Calculated properties

C₁₇H₃₈N₄O₃ [P1] was studied in r2SCAN+rVV10 shifted to the HSE06 gap, where its direct absorption onset at α = 1 μm⁻¹ equals 5.78 eV, its computed blueshift of the absorption onset from the bandgap equals 0.06 eV, its direct absorption onset at α = 10 μm⁻¹ equals 5.80 eV, its direct absorption coefficient at 589 nm equals 0.00 per μm and its ideal solar cell efficiency η (thickness L = 0.5 μm, direct absorption) equals 0.0 %.
Within r2SCAN+rVV10 shifted to the HSE06 gap, C₃H₂F₃N [P2₁2₁2₁] is found to have a direct absorption onset at α = 1 μm⁻¹ of 8.11 eV, a computed blueshift of the absorption onset from the bandgap of 0.05 eV, a direct absorption onset at α = 10 μm⁻¹ of 8.16 eV, a direct absorption coefficient at 589 nm of 0.00 per μm and an ideal solar cell efficiency η (thickness L = 0.5 μm, direct absorption) of 0.0 %.
OsFr₃H₇ [Fmm2] was studied in r2SCAN shifted to the HSE06 gap, where its direct absorption onset at α = 1 μm⁻¹ equals 3.47 eV, its computed blueshift of the absorption onset from the bandgap equals 0.51 eV, its direct absorption onset at α = 10 μm⁻¹ equals 3.74 eV, its direct absorption coefficient at 589 nm equals 0.00 per μm and its ideal solar cell efficiency η (thickness L = 0.5 μm, direct absorption) equals 1.5 %.
C₁₅H₂₀N₂O [Cc] was studied in r2SCAN+rVV10 shifted to the HSE06 gap, where its direct absorption onset at α = 1 μm⁻¹ equals 4.36 eV, its computed blueshift of the absorption onset from the bandgap equals 0.03 eV, its direct absorption onset at α = 10 μm⁻¹ equals 4.38 eV, its direct absorption coefficient at 589 nm equals 0.00 per μm and its ideal solar cell efficiency η (thickness L = 0.5 μm, direct absorption) equals 0.0 %.